surface dissociation step CCOH* + * → CCO* + H* on Al/Ru-terminated RuAl(110) | rev-vdW-DF2 | TS O···H distance (bond cleavage): 1.31 Å | magnitude of the imaginary frequency at the transition state in the rigid-slab approximation: 1527 cm-1 | q<sub>Bader</sub>(ads) at the TS: -0.87 e | ZPE difference between transition state and initial state: -0.20 eV
the reaction HCOOH* → HCOO* + H* on Ir(211) precovered with 1.6 (EtCp) per nm², 1.82 nm² cell | rev-vdW-DF2 | TS O···H distance (bond cleavage): 1.29 Å | magnitude of the imaginary frequency at the transition state in the rigid-slab approximation: 768 cm-1 | q<sub>Bader</sub>(ads) at the TS: -0.24 e | ZPE difference between transition state and initial state: -0.17 eV
COOH* → CO<sub>2</sub>* + H* on Ru(10-15) already carrying 8.9 × 10¹⁴ CO/cm², supercell area of 1.35 nm² | rev-vdW-DF2 (remark: the layer rearranges into a higher form than its reference, and a lower one may exist; the search may have missed a lower arrangement of the layer) | TS O···H distance (bond cleavage): 1.37 Å | magnitude of the imaginary frequency at the transition state in the rigid-slab approximation: 1006 cm-1 | q<sub>Bader</sub>(ads) at the TS: -0.64 e | ZPE difference between transition state and initial state: -0.21 eV
the reaction Hhfac* → hfac* + H* on Al/Cu-terminated η2-CuAl(001) (axes b < c < a), Hhfac: hexafluoroacetylacetone (enol), hfac: hexafluoroacetylacetonate | rev-vdW-DF2 (remark: the surface itself rearranges) | TS O···H distance (bond cleavage): 1.35 Å | magnitude of the imaginary frequency at the transition state in the rigid-slab approximation: 1052 cm-1 | q<sub>Bader</sub>(ads) at the TS: -2.36 e | ZPE difference between transition state and initial state: -0.20 eV
the reaction Me-amd* + CH3CH2OH* → HMe-amd* + CH3CH2O* on Co(0001), HMe-amd: N,N'-dimethylacetamidine, Me-amd: N,N'-dimethylacetamidinate | rev-vdW-DF2 | TS O···H distance (bond cleavage): 1.16 Å | N···H distance in the TS geometry (bond making): 1.33 Å | magnitude of the imaginary frequency at the transition state in the rigid-slab approximation: 469 cm-1 | q<sub>Bader</sub>(ads) at the TS: -0.58 e | ZPE difference between transition state and initial state: -0.09 eV